Calculated properties

HSE06 hybrid DFT run on Cu3Ag2 in P4/nmm, (001) slab, 16.4 Å thin film (remark: doubtful) finished: work function φ = 4.1 eV
HSE06 hybrid DFT run on Ni3PtSc4 in R-3m, (11-20) slab, 6.7 Å thin film finished: work function φ = 3.6 eV
AM05 run on BaSr2Ca4 in P3m1, (11-20) surface, 8.0 Å film finished: work function φ = 1.1 eV
BEEF-vdW run on TaMo2Si6 in C2/m, (110) surface, 8.5 Å film finished: work function φ = 4.9 eV
r2SCAN+SOC run on Al5Rh4Ru in P4/mmm, (101) slab, 11.7 Å thin film finished: work function φ = 3.9 eV
HSE12s run on Ga2AgPtSr in P4/nmm, (100) slab, 8.8 Å thin film finished: work function φ = 3.6 eV
r2SCAN meta-GGA run on Sc5Sb4Se in Immm, (010) slab, 8.6 Å thin film finished: work function φ = 3.8 eV
r2SCAN+SOC run on Pt4Pd5Ge4 in I4/m, (101) surface, 11.1 Å film finished: work function φ = 5.0 eV
r2SCAN meta-GGA run on SrRhAuGa2 in P4/nmm, (110) surface, 4.4 Å film finished: work function φ = 3.9 eV
r2SCAN+rVV10 run on FeCo2Pt3Ni2 in P4mm, (110) surface, 9.4 Å film finished: work function φ = 5.0 eV
DFT-LDA run on Al4Ni2IrRu in R-3m, (11-20) slab, 10.4 Å thin film finished: work function φ = 4.9 eV
rVV10 run on Sc3Sb2Te, slab model of the (010) surface, ≈12-Å-thick layer, film plane {110} in the underlying cubic frame, outermost Sb exchanged for As finished: work function φ = 4.0 eV
HSE06 hybrid DFT run on SnV8, slab model of the (101) surface, ≈12-Å-thick layer, film plane {310} in the underlying cubic frame, outermost Sn exchanged for Pb (remark: doubtful: this k-mesh is coarse for a metal) finished: work function φ = 3.6 eV
HSE06 hybrid DFT run on Ir2Ta, slab model of the (010) surface, approx. thickness 12 Å, Au instead of the outermost Ir finished: work function φ = 4.8 eV
r2SCAN meta-GGA run on AuY2Mg in P4/mmm, (110) slab, 12.9 Å thin film finished: work function φ = 3.6 eV
r2SCAN meta-GGA run on TaHfC2 in P4/nmm, (110) slab, 4.5 Å thin film finished: work function φ = 3.0 eV
r2SCAN+SOC run on VTaN in P3m1, (11-20) slab, 4.5 Å thin film finished: work function φ = 3.6 eV
DFT (PBEsol) run on HfCu2 in P6/mmm, (10-11) surface, 20.1 Å film finished: work function φ = 4.3 eV
HSE06+D3(BJ) run on NbS2 in P-6m2, 2D form, 4-layer finished: work function φ = 6.3 eV
HSE06 hybrid DFT run on NiCu2Sn4 in R-3m, (0001) surface, 8.8 Å film finished: work function φ = 4.1 eV
r2SCAN meta-GGA run on InAu5Pd6 in Immm, (001) slab, 18.7 Å thin film finished: work function φ = 5.2 eV
r2SCAN meta-GGA run on CuRuYLa in F-43m, (110) slab, 12.2 Å thin film finished: work function φ = 3.0 eV
DFT (PBEsol) run on SrScP, (100) film, about 10 Å thick (on the ordered crystal's own axes), with Y for the outermost Sc finished: work function φ = 2.9 eV
HSE12s run on Al4CoGd2Ge2 in I4/mmm, (100) slab, 4.1 Å thin film finished: work function φ = 3.7 eV